Computed values

compound & space group & system & method & remark & result \\
\hline
W3MoS2Se6 & Pm & +4.5% uniaxial strain along [010] & GFN1-xTB (tight binding) & - & harmonic mean of the directional hole effective masses 0.673 m0; E(ε) − E(0) 17.26 meV per atom; σ_uniaxial (tensile > 0) 6.303 GPa \\
cubic Sb2O3 & - & +1% biaxial strain in the (001) plane & rev-vdW-DF2 & doubtful & harmonic mean of the directional hole effective masses 2.149 m0 \\
W3MoS8 & Pmm2, No. 25 & +0.8% biaxial strain in the (010) plane & GFN1-xTB (tight binding) & - & harmonic mean of the directional hole effective masses 0.738 m0; E(ε) − E(0) 1.521 meV per atom; mean in-plane stress (negative in compression) 1.750 GPa \\
WSSe & Cm & -0.8% biaxial strain in the (100) plane & GFN1-xTB (tight binding) & doubtful & harmonic mean of the directional hole effective masses 0.820 m0 \\